Calculated properties

DFT-r2SCAN run on B1 Co6 Si2 in P-62m, No. 189 finished: net moment = 0.0 μB/atom
DFT-r2SCAN run on Cr1 Cu1 S4 V1 in Imma, No. 74 finished: net moment = 0.6 μB/atom
DFT (LDA) run on Cu2 Na1 Te2 in P-3m1, No. 164 finished: net moment = 0.0 μB/atom
r²SCAN+U run on Ba1 I1 Mn1 O2 in Cmcm, No. 63 finished: net moment = 0.0 μB/atom
DFT-r2SCAN run on HoMg2Co9 in R-3m (remark: 4f moments left out) finished: net moment = 1.2 μB/atom
DFT-r2SCAN run on Ag2 F6 Ru1 in C2/m, No. 12 (remark: the magnetic order is undecided) finished: net moment = 0.0 μB/atom
r²SCAN+U+rVV10 run on Sr2VCl6 in C2/m (remark: the magnetic order is undecided) finished: net moment = 0.3 μB/atom
r²SCAN+rVV10 run on Ca1 P1 Sn1 in P4/nmm, No. 129 finished: net moment = 0.0 μB/atom
r²SCAN+rVV10 run on Ag3 Li1 Pd2 in P4/mmm, No. 123 finished: net moment = 0.0 μB/atom
DFT-HSE06 run on CaSn2O3 in Pnma finished: net moment = 0.0 μB/atom
DFT-r2SCAN run on Ba1 O3 Ra2 in P-3m1, No. 164 finished: net moment = 0.0 μB/atom
DFT-r2SCAN run on Co2 Gd1 Ge2 in I4/mmm, No. 139 finished: net moment = 0.0 μB/atom